compound & symmetry & case & theory & remark & result \\
\hline
Cu3Au-type VPt$_{3}$ & - & Re$_{Pt}$, substituted fraction x = 1/24 & PBEsol & - & unit-cell edge length a 3.866 Å; average bond length at the dopant site (12 nearest neighbors) 2.701 Å; relative variation of the volume per atom -0.317 % \\
PbFAt & - & Ge$_{Pb}$ in a sheet, substituted fraction x = 1/8 & HSE06 & doubtful & VBM depth below vacuum 6.36 eV \\
Ta3Ag2 & I4/mmm & (110) surface, 4.7 Å film & HSE06 & - & theoretical band-gap energy 0.00 eV \\
Ag2CuAsS4 & I-4 & - & optB88-vdW & - & theoretical energy gap between occupied and unoccupied states 0.245 eV \\
Na$_{3}$Tl$_{2}$Br$_{5}$ & C2/m & - & LDA & - & theoretical band-gap energy 3.21 eV \\
La$_{6}$Te$_{3}$SeS$_{2}$ & C2/m & (010) slab, 12.9 Å slab & r2SCAN & - & E$_{surf}$ 0.93 J/m² \\
trigonal K1 Li2 Lu1 Sb2(11$\bar{2}$0) slab & P$\bar{3}$m1 & 9.2 Å thick & HSEsol & - & CBM depth below vacuum 2.39 eV \\
Cr2GaC & R-3m & (11-20) surface, 5.7 Å film & PBEsol & - & mean nearest-neighbor separation 2.074 Å; distance between the top and bottom atomic planes of the slab 4.310 Å; shortest interatomic distance 1.880 Å \\
BaCuGe$_{3}$ & Fmm2 & - & PBEsol & - & B$_{0}$ 70 GPa \\
LaY$_{2}$Sc$_{2}$ & P4/mbm & (101) slab, 11.5 Å slab & AM05 & - & density of states within about 0.2 eV of the Fermi energy 1.723 states/eV per atom \\
Sc$_{4}$SbTe$_{3}$ & I4/mmm & (100) slab, 8.7 Å slab & HISS & doubtful: it includes the strain energy of another functional's geometry & E$_{surf}$ 0.41 J/m² \\
TiRu2Al & P4/mmm & (110) surface, 6.4 Å film & PBEsol & - & density of states within about 0.2 eV of the Fermi energy 0.874 states/eV per atom \\